amorphous 3:1:2 indium-gallium-zinc oxide, O atom (bonded to 2 In, 1 Ga and 1 Zn; 3.13 Å from the defect) at an O vacancy (charge 0; the missing O was bonded to 1 In, 2 Ga and 1 Zn; nearest metals In at 1.7 Å, Ga at 2.0 Å, Zn at 2.1 Å, Ga at 2.2 Å and In at 3.7 Å) by HSE06 on r²SCAN geometries (remark: such values missed their lab check; a learned potential made the glass; it may ionize in a larger cell) -> ¹⁷O C_Q -2.03 MHz
surface reaction Mo(NH3)Br4(ads) → Mo(HBr)(NH2)Br3(ads) on Mo/N-terminated β-Mo2N(001) by RPBE//rev-vdW-DF2 -> E_TS − E_IS, with the adsorbed reactant as initial state 1.45 eV